First-principles data

Crystal  Space group  Case  Functional  Remark  E_vac − EF [eV]
V4MoIr5  No. 123  (101) face, 8.1 Å slab  PBEsol  -  4.5
BaNiAuP  No. 129  (101) face, 11.0 Å slab  r2SCAN+SOC  -  2.9
Ag4Zn5  I4/mmm  (100) surface, 4.1 Å film  LDA  -  3.7
TiNbO4  No. 109  (110) face, 4.7 Å slab  r²SCAN  -  4.1
Zr3SiO  No. 63  (100) face, 3.5 Å slab  r²SCAN  -  3.3
B2 ScZn  -  (110) face, 14.0 Å slab  LDA  -  4.0
Hf3Co2NiSi3  P3m1  (11-20) surface, 5.9 Å film  PBEsol  -  4.2
germanium(II) sulfide  -  substitutional nitrogen impurity at the sulfur site (N_S) in a sheet, 3.7% N doping  PBEsol  doubtful: a missing or small moment may come from starting with too little spin, or none  5.9
Zr3S2Se4  -  substitutional antimony impurity at the selenium site (Sb_Se) (site 1 of 2) in a sheet, 1/12 substitution  r2SCAN+D3(BJ)-ATM  doubtful  5.8
Nb2Au  -  (100) film, about 8 Å thick, with Ta for the outermost Nb  HSE06  -  3.8
YbPb  No. 123  (101) face, 5.5 Å slab  HSE06  doubtful  3.4
copper sesquioxide  No. 43  (110) face, 7.5 Å slab  r2SCAN+rVV10  -  5.5